According to RPBE, Cl diffusion along the coincidence interface of Rh(111) with Si-terminated 3C-SiC(111) (matched at 4:3 surface cells, rotated by 30°, SiC strained by 0.7% and 0.7%) (remark: the same calculation in r2SCAN missed its lab check; an idealized interface) has an energy of Cl in the substitutional position above its ground-state configuration there of 0.03 eV, an energy difference between the substitutional Cl–vacancy pair on Rh sites and the most stable state of Cl there of 0.00 eV and an energy difference between the Cl interstitial or interstitialcy and the most stable state of Cl there of 1.87 eV.